DFT results

Ba₄AgI₂Br (P2/m, #10) was studied in r2SCAN+rVV10, where its calculated band gap equals 0.00 eV.
Within r2SCAN+rVV10, KLiHfCl₆ (P3̄1c, #163) is found to have a calculated smallest valence-to-conduction band separation at the same k-point of 4.83 eV and a calculated energy gap including spin-orbit interaction of 4.72 eV.